Compound  Space group  Case  Theory  Remark  Minimum principal value of the onsite force-constant tensor Φ$_{ii}$ of the scandium atom [eV/Å²]  on-site force constant of Sc along the intermediate principal axis [eV/Å²]  on-site force constant of Sc along the stiffest direction [eV/Å²]
4H-CSi  P6$_3$mc, No. 186  Sc substitutional on C, 4H polytype, Sc on the hexagonal C site and relaxed off it, q = +3, 2 unpaired electrons, resembling an interstitial next to a vacancy  HSE06  from a small supercell, whose images affect the defect strongly  16.4  25.8  28.5